DFT results

[r2SCAN] marcasite NaO2 (111) surface: surface energy = 0.35 J/m2
[r2SCAN] Ca2Zr3O8 (10-2) surface in P-1: surface energy = 1.05 J/m2
[r2SCAN] Fe3PtN (111) surface in Pm-3m: surface energy = 1.99 J/m2
[r2SCAN] Sr4Zn4Ge19 (211) surface in I-43m (remark: may be polar): surface energy = 0.86 J/m2
[r2SCAN+rVV10] LiSnP (10-10) surface in P63mc: surface energy = 0.72 J/m2
[r2SCAN+rVV10] TaOBr3 (10-1) surface in C2/m: surface energy = 0.14 J/m2
[r2SCAN+rVV10] InAlSb2 in P-4m2, (113) surface: surface energy = 0.73 J/m2
[r2SCAN] AgZnGaS3 in C2221, (130) surface: surface energy = 0.46 J/m2